Calculated properties

DFT-HSE06 predicts that Pb3SnSeTe2S (space group Pmm2) (+0.8% biaxial strain in the (001) plane) has a volume per atom of 31.1 Å3/atom.
CAM-B3LYP gives Te2O2SeS (space group Pm) (-1% biaxial strain in the (001) plane) a calculated lowest direct band-gap energy E_dir of 5.175 eV and a median energy of optical transitions of 7.809 eV.
DFT-HSE06 predicts that ScTiNi4Al2 (space group P-6m2) has a min. optical phonon freq. at Γ (imag. as negative) of 102.3 1/cm.
DD-PBE0 predicts that CdAl4Sb4Se (space group R3m) has a calculated electronic band gap of 1.27 eV.
PBEsol+D3 gives tetragonal CHN (space group I4mm) (at 4 GPa) an electron effective mass of 1.32 mₑ.
DFT-PBEsol predicts that scandium iron gallium germanide (Sc₃FeGa₃Ge₂) (space group No. 189) (biaxially strained by -2% in the (101̄0) plane) has a D(E) averaged from about 0.2 eV below to about 0.2 eV above E_F of 0.362 states/eV per atom, a strain energy per atom of 9.245 meV/atom and a mean in-plane stress (negative in compression) of -4.575 GPa.
revTPSS predicts that Sn₃Ge₂Pb₇ (space group No. 156) (remark: doubtful: it includes the strain energy of another functional's geometry) has a ΔH_f of 0.32 eV/atom.
DFT-PBEsol predicts that iridium bismuth oxide (Ir₂Bi₅O₁₂) (space group No. 12) ([001]–[010] shear strain: +2.25%) has a D(E) averaged from about 0.4 eV below to about 0.4 eV above E_F of 0.313 states/eV per atom, a strain energy per atom of 0.967 meV/atom and a shear stress τ of 0.957 GPa.
MS-B86bl gives zirconium titanium nitride (ZrTi₂N) (space group No. 65) a D(E) averaged from about 0.2 eV below to about 0.2 eV above E_F of 0.435 states/eV per atom and a ⟨v_F⟩ of 3.658 10⁵ m/s.
DFT-r2SCAN predicts that mercury platinum fluoride (HgPtF₆) (space group No. 148) (remark: doubtful) has a harmonic mean of the directional hole effective masses of 3.067 mₑ.
DFT-HSE06 gives Sr2RhCoSi2 (space group P-4m2) (remark: doubtful: it includes the strain energy of another functional's geometry) a ΔH_f of -0.59 eV/atom.
r²SCAN+SOC gives intermetallic MgMn₂Rh₃ (space group No. 123) a D(E) averaged from about 0.2 eV below to about 0.2 eV above E_F of 0.922 states/eV per atom, a maximum spin magnetic moment on a single atom of 3.748 Bohr magnetons and a maximum absolute site-resolved orbital moment m_orb of 0.018 Bohr magnetons.
DFT-r2SCAN gives intermetallic MgPtPd₂ (space group No. 123) a calculated electronic band gap of 0.00 eV.
DFT-r2SCAN predicts that intermetallic Pd₃Zn₂In (space group No. 123) (uniaxial strain ε = -2.4% along [100]) has a unit-cell parameter c of 9.893 Å, a ρ of 10.32 g/cc, a mean distance to the closest neighbouring atom of 2.672 Å, a shortest Pd–neighbor distance in the first coordination shell of 2.636 Å, a longest Pd bond length in the first coordination shell of 3.102 Å and an average strain perpendicular to the loading direction of 1.178 %.
r²SCAN0 predicts that Sr₂Bi₂O₂Se₃ (space group No. 12) (biaxially strained by +3% in the (001) plane) has a calculated lowest direct band-gap energy E_dir of 2.556 eV.
DFT-HSE06 predicts that Sn₂Cd₃Se₂Te₃ (space group No. 166) has a calculated electronic band gap of 0.00 eV.
HISS gives N-diniobium pentoxide (space group No. 12) (biaxially strained by -1.5% in the (100) plane) a calculated lowest direct band-gap energy E_dir of 4.378 eV. Experimentally, unstrained Nb2O5 (orthorhombic, Pbam) has a band gap of 3.5 eV.
PET-OMat-S (machine-learned potential) gives Cd₃HgSe₂Te₂ (space group No. 38) a ΔH_f of -0.44 eV/atom.
DFT-PBEsol predicts that Mg₂SiS₄ (space group No. 164) has an electron effective mass of 0.32 mₑ.
SCAN gives Ba2MnGa2O6 (space group R-3m) (at 5 GPa) a maximum spin magnetic moment on a single atom of 2.834 Bohr magnetons.
PET-OMat-S (machine-learned potential) gives intermetallic TiIrCo₄ (space group No. 216) a v_L (polycrystal) of 5.433 km s⁻¹, a transverse wave speed c_T in a polycrystalline solid of 2.833 km s⁻¹ and a θ_D^el of 409.6 K.
DFT (LDA) predicts that titanium yttrium nitride (Ti₆Y₂N) (space group No. 164) has a D(E) averaged from about 0.2 eV below to about 0.2 eV above E_F of 1.260 states/eV per atom.
PBEsol+DMFT gives Ni₂SSe₂ (space group No. 166) a calculated electronic band gap of 0.00 eV.
MACE-MPA-0 (machine-learned potential) predicts that L10 VIr has a K_0 of 262 GPa.